DFT results

* adsorbed Al(Me-amd) → adsorbed Al + adsorbed Me-amd on a mixed-terminated (Al/Ru) RuAl(110) slab, Me-amd: N,N'-dimethylacetamidinate: harmonic transition-state theory on RPBE//rev-vdW-DF2 (remark: DFT didn't follow the whole path) log10 of the rate constant of the forward reaction in s⁻¹ at 200 °C -9.2, log10 of the rate constant of the forward reaction in s⁻¹ at 300 °C -5.8, log10 of the rate constant of the forward reaction in s⁻¹ at 400 °C -3.5, base-10 logarithm of the per-site reverse rate constant in s⁻¹ at 300 °C and unit coverages 4.5
* formation of HCO* and OH* from HCOOH* on molybdenum (110) precovered with C₆H₆ at an areal density of 1.7 × 10¹⁴ cm⁻², A = 1.75 nm²: harmonic transition-state theory on optB88-vdW//rev-vdW-DF2 (remark: the same calculation in rev-vdW-DF2 missed its lab check on clean surfaces' barriers) log10 of the rate constant of the forward reaction in s⁻¹ at 200 °C 12.5, log10 of the rate constant of the forward reaction in s⁻¹ at 300 °C 12.7, log10 of the rate constant of the forward reaction in s⁻¹ at 400 °C 12.8, base-10 logarithm of the per-site reverse rate constant in s⁻¹ at 300 °C and unit coverages -0.5
* SiCl₄(ads) → SiCl₃(ads) + Cl(ads) on Si-terminated IrSi(011), axes b < a < c, at an P precoverage of 10.2 nm⁻², A = 1.57 nm²: harmonic transition-state theory on rev-vdW-DF2 (remark: this method missed its lab check on clean surfaces' barriers; DFT didn't follow the whole path) log10 of the rate constant of the forward reaction in s⁻¹ at 200 °C 5.3, log10 of the rate constant of the forward reaction in s⁻¹ at 300 °C 6.5, log10 of the rate constant of the forward reaction in s⁻¹ at 400 °C 7.4, log10 of the probability of reaction per surface impingement from the gas at 300 °C -6.5
* the reaction HfCp(NH)Cl2* → HfCpNCl2* + H* on Hf/N-terminated HfN(100): harmonic transition-state theory on rev-vdW-DF2 (remark: this method missed its lab check on barriers; the barrier may be too low, as DFT didn't follow the whole path) log10 of the rate constant of the forward reaction in s⁻¹ at 200 °C -1.5, log10 of the rate constant of the forward reaction in s⁻¹ at 300 °C 1.1, log10 of the rate constant of the forward reaction in s⁻¹ at 400 °C 3.0, base-10 logarithm of the per-site reverse rate constant in s⁻¹ at 300 °C and unit coverages 4.4
* RuCl₄* + B* → RuCl₃* + BCl* on Ru(0001) (23.6 B/nm² precoverage), A = 1.02 nm²: harmonic transition-state theory on RPBE//rev-vdW-DF2 (remark: the surface itself rearranges; a bond is so stretched that an adsorbate may be little more than its pieces; an adsorbed state may be short-lived; the layer has a lower arrangement that the search missed; the barrier may be far too high, as the path may not begin at the reactant's lowest pose; the search may have missed a lower arrangement of the layer; the barrier may be far too high, as the top wasn't joined to the reactant; the barrier may be too low, as DFT didn't follow the whole path; no saddle, as the path falls straight to the products; may be too fast, as any rise to the separated fragments isn't counted) log10 of the forward reaction rate per site in s⁻¹ at unit coverages and 200 °C 5.6, log10 of the forward reaction rate per site in s⁻¹ at unit coverages and 300 °C 6.9, log10 of the forward reaction rate per site in s⁻¹ at unit coverages and 400 °C 7.9
* SiFI(ads) → SiF(ads) + I(ads) on CoSi₂(110) with mixed Co/Si termination: harmonic transition-state theory on r2SCAN+rVV10//rev-vdW-DF2 (remark: the same calculation in rev-vdW-DF2 missed its lab check on barriers) log10 of the rate constant of the forward reaction in s⁻¹ at 200 °C 9.7, log10 of the rate constant of the forward reaction in s⁻¹ at 300 °C 10.2, log10 of the rate constant of the forward reaction in s⁻¹ at 400 °C 10.6, base-10 logarithm of the per-site reverse rate constant in s⁻¹ at 300 °C and unit coverages 2.5
* the reaction Zr(CH3C(CH2)CH3)F3* → ZrF3* + CH3C(CH2)CH3* on Al-terminated D023-ZrAl3(110): harmonic transition-state theory on optB88-vdW//rev-vdW-DF2 (remark: the same calculation in rev-vdW-DF2 missed its lab check on barriers) log10 of the rate constant of the forward reaction in s⁻¹ at 200 °C -0.6, log10 of the rate constant of the forward reaction in s⁻¹ at 300 °C 1.8, log10 of the rate constant of the forward reaction in s⁻¹ at 400 °C 3.5, base-10 logarithm of the per-site reverse rate constant in s⁻¹ at 300 °C and unit coverages 6.1
* dissociation of adsorbed CH₃CCH₂ into CH₃CCH* and H* on Al-terminated Ni₂Al₃(101̄1): harmonic transition-state theory on RPBE//rev-vdW-DF2 log10 of the rate constant of the forward reaction in s⁻¹ at 200 °C 8.1, log10 of the rate constant of the forward reaction in s⁻¹ at 300 °C 9.0, log10 of the rate constant of the forward reaction in s⁻¹ at 400 °C 9.6, base-10 logarithm of the per-site reverse rate constant in s⁻¹ at 300 °C and unit coverages 4.8
* NH₃* dissociation to NH₂* + H* on the Ru/Si termination of CsCl-type RuSi(110), Si-precovered at 10.3 nm⁻², A = 0.97 nm²: harmonic transition-state theory on rev-vdW-DF2 (remark: this method missed its lab check on clean surfaces' barriers) log10 of the rate constant of the forward reaction in s⁻¹ at 200 °C 9.8, log10 of the rate constant of the forward reaction in s⁻¹ at 300 °C 10.3, log10 of the rate constant of the forward reaction in s⁻¹ at 400 °C 10.7, base-10 logarithm of the per-site reverse rate constant in s⁻¹ at 300 °C and unit coverages 6.4, log10 of the probability of reaction per surface impingement from the gas at 300 °C -0.2
* the reaction Ir(CH2CHCH2)(CO)3* + O* → Ir(CH2CHCH)(CO)3* + OH* on Ir(100): harmonic transition-state theory on rev-vdW-DF2 (remark: this method missed its lab check on barriers) log10 of the forward reaction rate per site in s⁻¹ at unit coverages and 200 °C 0.8, log10 of the forward reaction rate per site in s⁻¹ at unit coverages and 300 °C 3.0, log10 of the forward reaction rate per site in s⁻¹ at unit coverages and 400 °C 4.5, base-10 logarithm of the per-site reverse rate constant in s⁻¹ at 300 °C and unit coverages -1.9
* formation of RhH(PF₃)₃* and PF₃* from RhH(PF₃)₄* on rhodium (111) precovered with CO at an areal density of 5.7 × 10¹⁴ cm⁻², A = 1.57 nm²: harmonic transition-state theory on r2SCAN+rVV10//rev-vdW-DF2 (remark: the same calculation in rev-vdW-DF2 missed its lab check on clean surfaces' barriers; the slab's lower magnetic state isn't used; may be too fast, as any rise to the separated fragments isn't counted) log10 of the rate constant of the forward reaction in s⁻¹ at 200 °C 11.8, log10 of the rate constant of the forward reaction in s⁻¹ at 300 °C 12.0, log10 of the rate constant of the forward reaction in s⁻¹ at 400 °C 12.1
* the reaction Ni(tmeda)(C2H4)Cl* → Ni(tmeda)Cl* + C2H4* on Ni(111), tmeda: tetramethylethylenediamine: harmonic transition-state theory on r2SCAN+rVV10//rev-vdW-DF2 (remark: the same calculation in rev-vdW-DF2 missed its lab check on barriers; the path may rise further; only an estimate, as no saddle converged; further bonds break past the saddle) log10 of the rate constant of the forward reaction in s⁻¹ at 200 °C 7.8, log10 of the rate constant of the forward reaction in s⁻¹ at 300 °C 8.7, log10 of the rate constant of the forward reaction in s⁻¹ at 400 °C 9.4, base-10 logarithm of the per-site reverse rate constant in s⁻¹ at 300 °C and unit coverages 2.6
* the reaction CH2NH2* → CH2NH* + H* on Si/Ti-terminated Ti5Si3(0001): harmonic transition-state theory on optB88-vdW//rev-vdW-DF2 (remark: the same calculation in rev-vdW-DF2 missed its lab check on barriers; the program warned about an electronic state) log10 of the rate constant of the forward reaction in s⁻¹ at 200 °C 1.7, log10 of the rate constant of the forward reaction in s⁻¹ at 300 °C 3.8, log10 of the rate constant of the forward reaction in s⁻¹ at 400 °C 5.2, base-10 logarithm of the per-site reverse rate constant in s⁻¹ at 300 °C and unit coverages -5.5
* cleavage of CH₂CHCH* into CHCHCH* and H* on Al/Cu-terminated η2-CuAl(001) (setting with b shortest and a longest): harmonic transition-state theory on optB88-vdW//rev-vdW-DF2 (remark: the same calculation in rev-vdW-DF2 missed its lab check on barriers) log10 of the rate constant of the forward reaction in s⁻¹ at 200 °C 2.3, log10 of the rate constant of the forward reaction in s⁻¹ at 300 °C 4.2, log10 of the rate constant of the forward reaction in s⁻¹ at 400 °C 5.4, base-10 logarithm of the per-site reverse rate constant in s⁻¹ at 300 °C and unit coverages 5.7
* the reaction SiCl4* → SiCl3* + Cl* on Si-terminated tetragonal WSi2(112) precovered with 12.1 O per nm², 1.24 nm² cell: harmonic transition-state theory on optB88-vdW//rev-vdW-DF2 (remark: the same calculation in rev-vdW-DF2 missed its lab check on clean surfaces' barriers; the surface itself rearranges; the barrier may be too high, as the path starts above the reactants' lowest state; the layer rearranges into a higher form than its reference, and a lower one may exist; may include a further rebuilding of the surface; the barrier may be too low, as DFT didn't follow the whole path; may be too fast, as any rise to the separated fragments isn't counted) log10 of the rate constant of the forward reaction in s⁻¹ at 200 °C -7.9, log10 of the rate constant of the forward reaction in s⁻¹ at 300 °C -4.3, log10 of the rate constant of the forward reaction in s⁻¹ at 400 °C -1.7
* the reaction Al(CH3)2Cl* → Al(CH3)Cl* + CH3* on Al-terminated Al3Ta(110) precovered with 7.2 Br per nm², 1.4 nm² cell: harmonic transition-state theory on optB88-vdW//rev-vdW-DF2 (remark: the same calculation in rev-vdW-DF2 missed its lab check on clean surfaces' barriers; the surface itself rearranges; the layer rearranges into a lower form than its reference; the barrier may be far too high, as the path may not begin at the reactant's lowest pose; counts from the reactant's rearranged layer; the top may be too high, as its layer is in a higher form than the reactant's; may include a further rebuilding of the surface; may be too fast, as any rise to the separated fragments isn't counted) log10 of the rate constant of the forward reaction in s⁻¹ at 200 °C -2.0, log10 of the rate constant of the forward reaction in s⁻¹ at 300 °C 0.5, log10 of the rate constant of the forward reaction in s⁻¹ at 400 °C 2.2
* reaction SiH3N(CH3)2* → SiH2N(CH3)2* + H* on Si-terminated MnP-type RhSi(011) (axes b < a < c) precovered with 3.8 CH2CHCH2 per nm², A = 1.58 nm²: harmonic transition-state theory on RPBE//rev-vdW-DF2 (remark: the layer rearranges into a higher form than its reference, and a lower one may exist; an adsorbed state may be short-lived; it may split as it lands; the layer has a lower arrangement that the search missed; may be too fast, as any rise to the separated fragments isn't counted; the reactant is unbound in this method, so this means little) log10 of the rate constant of the forward reaction in s⁻¹ at 200 °C 12.9, log10 of the rate constant of the forward reaction in s⁻¹ at 300 °C 12.9, log10 of the rate constant of the forward reaction in s⁻¹ at 400 °C 12.9
* the reaction Sc(Me-amd)Cp2* → ScCp2* + Me-amd* on Al/Sc-terminated Al3Sc(111) precovered with 6.9 CH3 per nm², 2.03 nm² cell, Me-amd: N,N'-dimethylacetamidinate: harmonic transition-state theory on optB88-vdW//rev-vdW-DF2 (remark: the same calculation in rev-vdW-DF2 missed its lab check on clean surfaces' barriers; the layer rearranges into a higher form than its reference, and a lower one may exist; DFT didn't follow the whole path; may be too fast, as any rise to the separated fragments isn't counted) log10 of the rate constant of the forward reaction in s⁻¹ at 200 °C -18.9, log10 of the rate constant of the forward reaction in s⁻¹ at 300 °C -13.8, log10 of the rate constant of the forward reaction in s⁻¹ at 400 °C -10.2, log10 γ (reaction probability per gas-phase collision with the surface, no blocking by the layer, 300 °C) -25.0
* elementary step cyclo[CCH₂CH₂CHCHCH₂CH₂CH]* → cyclo[CCH₂CHCHCHCH₂CH₂CH]* + H* on the Al/Cu-terminated θ-CuAl₂(101) surface: harmonic transition-state theory on RPBE//rev-vdW-DF2 log10 of the rate constant of the forward reaction in s⁻¹ at 200 °C -0.9, log10 of the rate constant of the forward reaction in s⁻¹ at 300 °C 1.3, log10 of the rate constant of the forward reaction in s⁻¹ at 400 °C 2.9, base-10 logarithm of the per-site reverse rate constant in s⁻¹ at 300 °C and unit coverages 5.6
* reaction Ta(CH3O)N* + H* → TaN* + CH3OH* on N-terminated ε-TaN(10-11): harmonic transition-state theory on optB88-vdW//rev-vdW-DF2 (remark: the same calculation in rev-vdW-DF2 missed its lab check on barriers; a much lower path may exist) log10 of the forward reaction rate per site in s⁻¹ at unit coverages and 200 °C -20.0, log10 of the forward reaction rate per site in s⁻¹ at unit coverages and 300 °C -14.4, log10 of the forward reaction rate per site in s⁻¹ at unit coverages and 400 °C -10.4, base-10 logarithm of the per-site reverse rate constant in s⁻¹ at 300 °C and unit coverages 3.5
* reaction Ti(CH3)2Cp2* → Ti(CH3)2(Cp)* + (Cp)* on Si-terminated C54-TiSi2(111) precovered with 13.2 H per nm², A = 1.82 nm²: harmonic transition-state theory on optB88-vdW//rev-vdW-DF2 (remark: the same calculation in rev-vdW-DF2 missed its lab check on clean surfaces' barriers; the surface itself rearranges; the layer rearranges into a lower form than its reference; the layer has a lower arrangement that the search missed; counts from the reactant's rearranged layer; the top may be too high, as its layer is in a higher form than the reactant's; the search may have missed a lower arrangement of the layer; may include a further rebuilding of the surface; a lower path may have been missed; may be too fast, as any rise to the separated fragments isn't counted) log10 of the rate constant of the forward reaction in s⁻¹ at 200 °C -7.3, log10 of the rate constant of the forward reaction in s⁻¹ at 300 °C -3.8, log10 of the rate constant of the forward reaction in s⁻¹ at 400 °C -1.4
* the reaction BH2N(C(CH3)(NCH(CH3)2))(CH(CH3)2)* → iPr-amd* + BH2* on Co(0001), iPr-amd: N,N'-diisopropylacetamidinate: harmonic transition-state theory on rev-vdW-DF2 (remark: this method missed its lab check on barriers; a lower, chelated state may have been missed) log10 of the rate constant of the forward reaction in s⁻¹ at 200 °C 3.2, log10 of the rate constant of the forward reaction in s⁻¹ at 300 °C 5.0, log10 of the rate constant of the forward reaction in s⁻¹ at 400 °C 6.3
* the reaction SiCl4* → SiCl3* + Cl* on Ni/Si-terminated NiSi(111) precovered with 7.8 Ni per nm², 1.16 nm² cell: harmonic transition-state theory on r2SCAN+rVV10//rev-vdW-DF2 (remark: the same calculation in rev-vdW-DF2 missed its lab check on clean surfaces' barriers; DFT didn't follow the whole path; may be too fast, as any rise to the separated fragments isn't counted) log10 of the rate constant of the forward reaction in s⁻¹ at 200 °C 11.3, log10 of the rate constant of the forward reaction in s⁻¹ at 300 °C 11.5, log10 of the rate constant of the forward reaction in s⁻¹ at 400 °C 11.6, log10 of the probability of reaction per surface impingement from the gas at 300 °C 0.0
* reaction Al(EtCp)Cl* → Al(EtCp)* + Cl* on Al-terminated NiAl(100): harmonic transition-state theory on r2SCAN+rVV10//rev-vdW-DF2 (remark: the same calculation in rev-vdW-DF2 missed its lab check on barriers; an adsorbate's ring lies on the surface, and has nearly left its metal) log10 of the rate constant of the forward reaction in s⁻¹ at 200 °C 8.6, log10 of the rate constant of the forward reaction in s⁻¹ at 300 °C 9.4, log10 of the rate constant of the forward reaction in s⁻¹ at 400 °C 9.9, base-10 logarithm of the per-site reverse rate constant in s⁻¹ at 300 °C and unit coverages 8.3